formula  case  method  remark  result
substitutional Cl at the O site in low-density amorphous InGaZnO₄ (ρ = 4.75 g/cm³)  O site with initial bond lengths O–Zn 1.95, 2.00, 2.05 Å and O–In 2.06 Å, Fermi level at the CBM, chemical potentials from ½Cl₂ and ½O₂  HSE06 (relaxed in HSE06)  a learned potential made the glass; not checked against measurements; one site in one model; includes a lasting rearrangement of the glass  ΔEf (charge +1) 1.46 eV; ΔEf (charge -1) 1.67 eV
Cl_O in amorphous In-Ga-Zn-O (In:Ga:Zn = 1:2:1)  O site coordinated by one Zn (1.99 Å), two In (2.16, 2.23 Å) and one Ga (2.18 Å) in the pristine host, Fermi level at CBM, relative to ½Cl₂ and ½O₂  r2SCAN  a learned potential made the glass; not checked against measurements; one site in one model  ΔEf (charge +1) 1.73 eV